{"formula": "Ca2Cu2ZnO2S2", "sg": "I4/mmm", "case": "-3% biaxial strain in the (100) plane", "xc": "PBEsol", "electron effective mass [m0]": 0.24}
{"formula": "CTe2", "sg": "P42/mnm", "xc": "HSE06+D3", "remark": "doubtful: two programs disagree under rVV10", "electron effective mass [m0]": 0.74}
{"formula": "C9H8BrNTe", "sg": "P-1", "xc": "HSE06+D3(BJ)", "electron effective mass [m0]": 1.68}
{"formula": "ramsdellite TiO2", "sg": "Pnma", "case": "+3% uniaxial strain along [010]", "xc": "r²SCAN", "electron effective mass [m0]": 2.76, "observed": "unstrained TiO2 (anatase, I41/amd): electron mass 1 m_e (approximate)"}
{"formula": "C10H6Cl2N2S2", "sg": "P-1", "case": "at 2 GPa", "xc": "r²SCAN+D3(BJ)", "electron effective mass [m0]": 0.80}
{"formula": "beta-V2O5", "case": "+1% biaxial strain in the (001) plane", "xc": "vdW-DF-C09", "remark": "doubtful", "electron effective mass [m0]": 1.03}
{"formula": "C28H32ZnO9", "sg": "C2", "xc": "MVS", "electron effective mass [m0]": 3.11}
{"formula": "C5H8Te3", "sg": "C2/c", "case": "at 6 GPa", "xc": "r²SCAN+rVV10", "electron effective mass [m0]": 0.27}
{"formula": "scandium indium nitride (Sc4In3N7)", "sg": "I4/mmm", "case": "at 6 GPa", "xc": "r²SCAN", "electron effective mass [m0]": 0.33}
{"formula": "Zr2PtS3Se3", "sg": "R3", "xc": "LDA", "electron effective mass [m0]": 0.66}
{"formula": "BiAs7O12", "sg": "P1", "xc": "HSE06+D3(BJ)", "electron effective mass [m0]": 1.00}
{"formula": "cadmium hafnium nitride (CdHfN2)", "sg": "I41/amd", "xc": "vdW-DF-cx", "electron effective mass [m0]": 0.20}
{"formula": "SiGeO4", "sg": "P21/c", "xc": "SCAN", "electron effective mass [m0]": 0.38}
{"formula": "Cd5HgS3Te3", "sg": "Cm", "xc": "LAK", "electron effective mass [m0]": 0.11}
{"formula": "γ-MgH2", "sg": "Pbcn", "case": "+1.6% uniaxial strain along [010], other dimensions held", "xc": "vdW-DF-cx", "electron effective mass [m0]": 0.51}
{"formula": "lanthanum gallium nitride (LaGaN2)", "sg": "P3121", "xc": "HSE06", "electron effective mass [m0]": 0.77}